compound; symmetry; method; average Ca-site bond length (12 nearest neighbors) [angstrom]
Ca2HfBiO6; C2/m; r2SCAN; 2.928
Ca2MoAgO6; C2/m; r2SCAN; 2.857